Compound	System	Theory	Remark	Solution energy with chemical potentials set by H2O, hexagonal La2O3 and monoclinic HfO2 [eV per La]
substrate-free Hf0.5Zr0.5O2 film 6 cation layers thick, cut parallel to the (101) plane of the tetragonal P42/nmc crystal	indexed on a 3.6 × 3.6 × 5.2 Å cell, Hf and Zr in alternate planes, with 2 H2O taken up on each face, doped with 1 La for Hf and 1 interstitial H per 45 Å² cell, dopants in the middle layers	r²SCAN+rVV10	not checked against measurements	0.057